Simulation summary

Q: What does DFT-r2SCAN give for pyrochlore-type La2O7Zr2 (+4.5% strain along [001], no Poisson relaxation)?
A: The strain energy Es is 23.69 meV per atom and the applied uniaxial stress (σ > 0 for tension) is 11.86 GPa.

Task: estimate the DFT (LDA) result for monoclinic ordered CdS0.25Se0.5Te0.25 (Pm, No. 6) (ε_biax = -2% in the (001) plane).
Answer: strain energy Es 5.208 meV per atom and average in-plane normal stress (+ tensile, − compressive) -1.478 GPa

Task: estimate the rigid-ion Morse (force field) result for rhombohedral GeO8Ti3 (R3m, No. 160) (ε_biax = +3.6% in the (0001) plane).
Answer: strain energy Es 28.50 meV per atom and average in-plane normal stress (+ tensile, − compressive) 5.516 GPa

Task: estimate the DFT-PBE result for hexagonal Br6CeLa (P-6, No. 174) (+3% uniaxial deformation along [0001]) (remark: doubtful).
Answer: strain energy Es 6.533 meV per atom

Task: estimate the PBE+D3 result for hexagonal ordered Ge1.5Si1.5N4 (P-6, No. 174) (ε_biax = -2% in the (0001) plane).
Answer: strain energy Es 13.04 meV per atom and average in-plane normal stress (+ tensile, − compressive) -9.159 GPa

Task: estimate the PET-MAD-S 1.6 (machine-learned potential) result for orthorhombic GaN6Sc4Y (Cmmm, No. 65) (ε_biax = -0.8% in the (010) plane).
Answer: strain energy Es 1.898 meV per atom and average in-plane normal stress (+ tensile, − compressive) -3.288 GPa

Task: estimate the MACE-MPA-0 (machine-learned potential) result for orthorhombic ordered Ge0.5Si2Sn0.5C2 (Imm2, No. 44) (ε_biax = +1% in the (001) plane).
Answer: strain energy Es 1.731 meV per atom and average in-plane normal stress (+ tensile, − compressive) 2.088 GPa

Task: estimate the DFT-PBE result for trigonal ordered W0.5Mo0.5N (P-3m1, No. 164) (under biaxial strain of +2% in the (0001) plane, other dimensions fixed) (remark: doubtful).
Answer: strain energy Es 19.07 meV per atom

Q: What does SevenNet-l3i5 (machine-learned potential) give for orthorhombic ordered Sn0.25Ge0.25Si0.5O2 (Imm2, No. 44) (ε_biax = -1% in the (001) plane)?
A: The strain energy Es is 1.865 meV per atom and the average in-plane normal stress (+ tensile, − compressive) is -3.165 GPa.

Task: estimate the DFT-PBE result for orthorhombic CdO3Se (Pnma, No. 62) (+3.38% shear deformation between [010] and [100]).
Answer: strain energy Es 0.865 meV per atom and shearing stress 0.568 GPa

Task: estimate the DFT-PBEsol result for orthorhombic ordered CdS0.5Se0.5 (Pmn21, No. 31) (+3.6% shear deformation between [100] and [010]).
Answer: strain energy Es 1.594 meV per atom and shearing stress 0.530 GPa

Task: estimate the DFT-PBE result for tetragonal Ga3P2Sb (I-4m2, No. 119) (ε_biax = -1.5% in the (110) plane).
Answer: strain energy Es 3.802 meV per atom and average in-plane normal stress (+ tensile, − compressive) -1.738 GPa

Task: estimate the PET-OMat-S (machine-learned potential) result for orthorhombic FeO6Pb2Ta (Pmm2, No. 25) (ε_biax = +1% in the (010) plane) (remark: not the ground state).
Answer: strain energy Es 1.798 meV per atom and average in-plane normal stress (+ tensile, − compressive) 2.018 GPa

Q: What does non-SCC DFTB (tight binding) give for alpha-cristobalite O2Si (P41212, No. 92) (+2.25% shear deformation between [110] and [001])?
A: The strain energy Es is 1.515 meV per atom and the shearing stress is 1.604 GPa.

Task: estimate the rev-vdW-DF2 result for orthorhombic FNSn2 (Pmn21, No. 31) (-3% strain along [100], no Poisson relaxation).
Answer: strain energy Es 5.153 meV per atom and applied uniaxial stress (σ > 0 for tension) -2.633 GPa

Q: What does MACE-MPA-0+D3(BJ) (machine-learned potential) give for monoclinic ordered Cd0.5Zn0.5Te (Cm, No. 8) (ε_biax = +3% in the (001) plane)?
A: The strain energy Es is 9.684 meV per atom and the average in-plane normal stress (+ tensile, − compressive) is 1.589 GPa.

Task: estimate the DFT-PBEsol result for monoclinic Ca2FeMoO6 (P21/c, No. 14) (ε_biax = -1.5% in the (010) plane) (remark: doubtful).
Answer: strain energy Es 5.007 meV per atom and average in-plane normal stress (+ tensile, − compressive) -4.854 GPa

Q: What does DFT-PBEsol give for orthorhombic ordered Hf0.25Ti0.75O2 (C222, No. 21) (+0.75% uniaxial deformation along [100])?
A: The strain energy Es is 0.310 meV per atom and the applied uniaxial stress (σ > 0 for tension) is 1.175 GPa.

Q: What does DFT-PBEsol give for trigonal ordered Cd0.5Hg0.5BeS2 (P3m1, No. 156) (+1.5% uniaxial deformation along [0001])?
A: The strain energy Es is 1.795 meV per atom and the applied uniaxial stress (σ > 0 for tension) is 2.020 GPa.

Task: estimate the SevenNet-l3i5 (machine-learned potential) result for orthorhombic ordered In0.5Ga0.5Se0.25Te0.75 (Fmm2, No. 42) (+1.8% shear deformation between [010] and [100]).
Answer: strain energy Es -0.017 meV per atom and shearing stress 0.014 GPa

Task: estimate the DFT-PBEsol result for trigonal Co5Ni4Pd (P3m1, No. 156) (ε_biax = -2.25% in the (0001) plane) (remark: doubtful).
Answer: strain energy Es 17.29 meV per atom

Task: estimate the SevenNet-0 (machine-learned potential) result for trigonal C3HfTa2 (P-3m1, No. 164) (-1% uniaxial deformation along [1-100]).
Answer: strain energy Es 1.064 meV per atom and applied uniaxial stress (σ > 0 for tension) -2.915 GPa

Q: What does DFT-PBEsol give for tetragonal PtS (P42/mmc, No. 131) (ε_biax = +0.5% in the (100) plane)?
A: The strain energy Es is 0.842 meV per atom and the average in-plane normal stress (+ tensile, − compressive) is 1.513 GPa.

Task: estimate the DFT-r2SCAN result for Y3InN4 (R-3m) (-1.6% uniaxial strain along [0001]).
Answer: strain energy Es 3.521 meV per atom and applied uniaxial stress (σ > 0 for tension) -4.695 GPa